Computed values

TaLa3S7 (No. 63), +1% (001) biaxial strain by M06-2X -> calculated band gap Eg 4.4 eV
C20H16Br2 (P-1) by HSE06+D3 -> length of lattice vector a 4.419 Å, lattice parameter b 7.518 Å, cell parameter along the c axis 12.51 Å, density 1.707 g/cm^3, ⟨dNN⟩ 1.180 Å, shortest H–neighbor distance in the first coordination shell 1.082 Å
MgTlSbBr6 (No. 149) by SCAN+rVV10 -> atomic volume 34 Å³ per atom
C12H8AuN5O3 (No. 5), -1.5% (001) biaxial strain by r2SCAN+D3(BJ) -> mh* (harmonic average over directions) 2.121 m_e, E_strained − E_unstrained 0.725 meV per atom, mean in-plane normal stress in the tension-positive convention -0.500 GPa
Rh2SrBa3O8 (No. 164) by MACE-MPA-0 (machine-learned potential) -> frequency of the lowest Γ-point optical mode (negative values denote imaginary frequencies) -135.3 cm^-1
Al5Ni2RuCo2 (No. 99), -1.5% uniaxial strain parallel to [001] by r2SCAN -> DOS within ~0.2 eV of EF 0.334 states/eV per atom, spin polarisation near the Fermi level 16.61 %, maximum spin magnetic moment on a single atom 0.654 Bohr magnetons
CoPtNi2Si4 (I4mm), -1.2% biaxial strain in the (001) plane by optB88-vdW -> DOS within ~0.2 eV of EF 0.362 states/eV per atom
K6Na6BiSb3 (Cm) by PBEsol -> atomic volume 35 Å³ per atom
LaAlRu2O6 (R3) by HSE06 -> calculated smallest valence-to-conduction band gap at the same k-point 1.688 eV
SeO3 (Cmcm), at 2 GPa by r2SCAN+D3(BJ) (remark: doubtful) -> mh* (harmonic average over directions) 2.488 m_e
Sn2CdS3 (No. 139), I4mm ordering by TASK -> DOS within ~0.4 eV of EF 0.035 states/eV per atom
CdHgMg2Se4 (No. 156) by MACE-MPA-0 (machine-learned potential) -> formation energy per atom -0.8 eV atom⁻¹